Within DFT (r2SCAN), O vacancy near the amorphous SiO2/amorphous InGaZnO4 interface (within non-crystalline SiO2, 0.3 Å from interface no. 1) (remark: one site in one model; a metastable level in HSE06; the same calculation in HSE06 missed its lab check) is found to have an E(+1/0) − E_V, with E_V of amorphous InGaZnO4 of 1.47 eV.
O vacancy with added N near the amorphous Al2O3/amorphous InGaZnO4 interface (within non-crystalline Al2O3, 1.4 Å from interface no. 2) was studied in hybrid DFT (HSE06) (remark: one site in one model; a metastable level; this method missed its lab check), where its E(+2/+1) − E_V, with E_V of amorphous InGaZnO4 equals 1.22 eV.